With GGA-PBEsol, we obtain for L10 CuNi a mean carrier speed at the Fermi energy of 2.943 10⁵ m/s.

Calculations on GaInNSb [P3m1, no. 156] with GGA-PBEsol (remark: doubtful) yield a mean carrier speed at the Fermi energy of 3.923 10⁵ m/s.

Calculations on EuGe2-type BaSi2 with r²SCAN (remark: doubtful) yield a mean carrier speed at the Fermi energy of 5.709 10⁵ m/s.

Calculations on ZrN [P63/mmc, no. 194] with GGA-PBE (remark: doubtful) yield a mean carrier speed at the Fermi energy of 4.706 10⁵ m/s.

Calculations on CoRh [P-6m2, no. 187] with GGA-PBEsol yield a mean carrier speed at the Fermi energy of 3.361 10⁵ m/s, a spin polarization P close to the Fermi level of -3.80 % and a highest spin moment of any atom of 1.833 μB.

With optB88-vdW, we obtain for CoNiGeSi [P4mm] a mean carrier speed at the Fermi energy of 3.655 10⁵ m/s.

With DFT-LDA, we obtain for B2 CoFe [Pm-3m] (remark: doubtful) a mean carrier speed at the Fermi energy of 3.112 10⁵ m/s.

Calculations on InBi [P4/nmm] with GGA-PBE yield a mean carrier speed at the Fermi energy of 6.706 10⁵ m/s.